Simulation summary

monoclinic Mg$_2$RhSn$_2$ (C2/m) / r2SCAN / average atomic basin volume of magnesium from Bader analysis 7.2 Å3 / average atomic basin volume of rhodium from Bader analysis 29.2 Å3 / average atomic basin volume of tin from Bader analysis 31.8 Å3
inverse spinel Mg2TiO4 (Imma) / r2SCAN / average atomic basin volume of magnesium from Bader analysis 4.9 Å3 / average atomic basin volume of titanium from Bader analysis 6.8 Å3 / average atomic basin volume of oxygen from Bader analysis 14.6 Å3
rhombohedral Ti$_2$V$_3$Ni (R$\bar{3}$m) / r2SCAN / average atomic basin volume of titanium from Bader analysis 11.5 Å3 / average atomic basin volume of vanadium from Bader analysis 14.6 Å3 / average atomic basin volume of nickel from Bader analysis 17.8 Å3
Sr4Pd3Si (Pmm2) / r2SCAN / average atomic basin volume of strontium from Bader analysis 21.9 Å3 / average atomic basin volume of palladium from Bader analysis 35.3 Å3 / average atomic basin volume of silicon from Bader analysis 32.9 Å3
monoclinic chromium tetraphosphide (CrP$_4$) (C2/c) / r2SCAN / average atomic basin volume of chromium from Bader analysis 10.0 Å3 / average atomic basin volume of phosphorus from Bader analysis 17.1 Å3
monoclinic FrAgGeO$_3$ (C2/m) / r2SCAN / average atomic basin volume of francium from Bader analysis 43.6 Å3 / average atomic basin volume of silver from Bader analysis 27.0 Å3 / average atomic basin volume of germanium from Bader analysis 8.6 Å3 / average atomic basin volume of oxygen from Bader analysis 18.0 Å3
monoclinic K$_3$Ce$_2$PaSe$_6$ (C2/m) / r2SCAN+rVV10 / average atomic basin volume of potassium from Bader analysis 21.5 Å3 / average atomic basin volume of cerium from Bader analysis 22.0 Å3 / average atomic basin volume of protactinium from Bader analysis 22.6 Å3 / average atomic basin volume of selenium from Bader analysis 39.5 Å3
rhombohedral SrCa$_2$Pt$_7$B$_2$ (R$\bar{3}$m) / r2SCAN / average atomic basin volume of strontium from Bader analysis 15.5 Å3 / average atomic basin volume of calcium from Bader analysis 13.4 Å3 / average atomic basin volume of platinum from Bader analysis 20.9 Å3 / average atomic basin volume of boron from Bader analysis 6.4 Å3